DFT results

crystal  symmetry  case  method  remark  result
Ta2Pt(001) surface  I4/mmm  12.7 Å film  TM  -  work function 5.1 eV
Ta2AuAl(110) surface  P4mm  4.0 Å film  WC  doubtful: it includes the strain energy of another functional's geometry  surface energy γ 2.2 J/m^2